| crystal | space group | system | functional | remark | result |
|---|---|---|---|---|---|
| Y3Au3Sb4 | No. 220 | - | r2SCAN + spin-orbit coupling | The undoped crystal's own electrons and holes change the coefficient by 10 μV/K or more up to 10¹⁸ per cm³ at 600 K and up to 10¹⁹ at 900 K, and the second set's often at heavier doping and lower temperature too. Those values, of which some even have their sign reversed, hang on the gap, and on giving electrons and holes the same relaxation time. r2SCAN usually makes a gap too narrow. HSE06 gives these bands a gap of 0.86 eV | intrinsic carrier density at 600 K 1.5e+17 per cm³; intrinsic carrier density at 900 K 3e+18 per cm³ |
| Li2W2O7 | No. 2 | holes | r2SCAN + spin-orbit coupling | The holes are so heavy that they may hop rather than move in bands, which the calculation assumes | maximum PF/τ at room temperature 7.7 ×10¹⁰ W/(m K² s); maximum PF/τ at 600 K 8.8 ×10¹⁰ W/(m K² s); maximum PF/τ at 900 K 9.1 ×10¹⁰ W/(m K² s) |
| RbSc5Te8 | No. 12 | conduction electrons | HSE06 + spin-orbit coupling | - | thermoelectric power (TEP) at 900 K with doping of 1e+18 per cubic centimetre -87 μV/K; thermoelectric power (TEP) at 900 K with doping of 1e+19 per cubic centimetre -453 μV/K; thermoelectric power (TEP) at 900 K with doping of 1e+20 per cubic centimetre -287 μV/K; thermoelectric power (TEP) at 900 K with doping of 1e+21 per cubic centimetre -106 μV/K |
| K5Li2EuF10 | No. 62 | - | r2SCAN | - | rms vibrational amplitude of potassium along a single axis at T = 0 K 0.060 Å; rms vibrational amplitude of lithium along a single axis at T = 0 K 0.077 Å; rms vibrational amplitude of europium along a single axis at T = 0 K 0.034 Å; rms vibrational amplitude of fluorine along a single axis at T = 0 K 0.069 Å |
| SrVSi2O6 | No. 15 | - | r2SCAN+U | - | rms vibrational amplitude of strontium along a single axis at T = 0 K 0.040 Å; rms vibrational amplitude of vanadium along a single axis at T = 0 K 0.039 Å; rms vibrational amplitude of silicon along a single axis at T = 0 K 0.040 Å; rms vibrational amplitude of oxygen along a single axis at T = 0 K 0.055 Å |
| ilmenite NiTiO3 | - | temperature: 300 K | r2SCAN+U | - | percentage ratio of third-order to harmonic forces under classical thermal sampling 14; % of heat-carrying phonon scattering from 4ph processes 4; percentage contribution of tunneling to thermal conductivity 4 |
| SrAu2 | No. 74 | - | r2SCAN | - | Sr rms displacement from equilibrium along a, ⟨u_a²⟩^(1/2), at 298 K 0.118 Å; square root of the b-axis mean-square displacement of Sr at 298 K 0.101 Å; root-mean-square displacement of strontium along the c axis at 298 K 0.115 Å; Au rms displacement from equilibrium along a, ⟨u_a²⟩^(1/2), at 298 K 0.110 Å; square root of the b-axis mean-square displacement of Au at 298 K 0.148 Å; root-mean-square displacement of gold along the c axis at 298 K 0.111 Å |
| MgMnGe | No. 129 | - | r2SCAN | - | magnesium phonon band centre 197 1/cm; manganese phonon band centre 185 1/cm; germanium phonon band centre 157 1/cm |
| VO(OH)2 | No. 15 | temperature: 300 K | r2SCAN+U+rVV10 | - | frequency at 50% cumulative lattice thermal conductivity for 100 nm grains 133 1/cm; frequency at 90% cumulative lattice thermal conductivity for 100 nm grains 352 1/cm |
| cuprite Cu2O | - | holes | r2SCAN + spin-orbit coupling | The undoped crystal's own electrons and holes change the coefficient by 10 μV/K or more up to 10¹⁸ per cm³ at 600 K and up to 10¹⁹ at 900 K, and the second set's often at heavier doping and lower temperature too. Those values, of which some even have their sign reversed, hang on the gap, and on giving electrons and holes the same relaxation time. r2SCAN usually makes a gap too narrow. HSE06 gives these bands a gap of 1.92 eV | thermoelectric power (TEP) at 900 K with doping of 1e+18 per cubic centimetre -66 μV/K; thermoelectric power (TEP) at 900 K with doping of 1e+19 per cubic centimetre 463 μV/K; thermoelectric power (TEP) at 900 K with doping of 1e+20 per cubic centimetre 402 μV/K; thermoelectric power (TEP) at 900 K with doping of 1e+21 per cubic centimetre 223 μV/K |
| MgMoO4·H2O | No. 2 | - | r2SCAN | - | magnesium phonon band centre 310 1/cm; molybdenum phonon band centre 299 1/cm; oxygen phonon band centre 434 1/cm; hydrogen phonon band centre 1660 1/cm |
| beta-AgAlO2 | - | conduction electrons | r2SCAN + spin-orbit coupling | - | maximum PF/τ at room temperature 2.6 ×10¹⁰ W/(m K² s); maximum PF/τ at 600 K 7.2 ×10¹⁰ W/(m K² s); maximum PF/τ at 900 K 13 ×10¹⁰ W/(m K² s) |